First-principles data

HSE06 hybrid DFT run on Ba2AgGa3 [Fmmm, orthorhombic], rubidium atom occupying a barium lattice site (RbBa) (next to 2 Ag and 10 Ga), 1 in 8 finished: substitution energy = 1.73 eV
MS-PBEl run on TaTe4 [C2/c, monoclinic], indium atom occupying a tantalum lattice site (InTa), 1 in 6 (remark: doubtful: it includes the strain energy of another functional's geometry) finished: substitution energy = 1.70 eV